ScSbSe (I4/mmm, no. 139) | HISS (remark: without LO-TO splitting) | top zone-centre optical mode: 236 cm^-1
D022 niobium trialuminide | GGA-PBEsol | average volume per atom: 15.7 A^3/atom